Calculated properties

DFT (r2SCAN) predicts that ScVO3 in R-3 has a volume per atom of 10.9 A^3/atom.
DFT (PBEsol) gives Ti4Ag3Au5 in Imm2 (remark: doubtful: the cell and its end members may not have kept one structure) an enthalpy of mixing ΔH_mix from the P4/nmm end members TiAg₂ and TiAu₂ of 1.471 meV atom⁻¹.
PET-OMat-S (machine-learned potential) gives V₅RhPt₄(110) surface in #123 (7.6-Å-thick slab) a surface energy of 2.56 J m-2.
DFT (PBEsol) gives Co₃CuO in #221 a calculated band gap of 0.00 eV.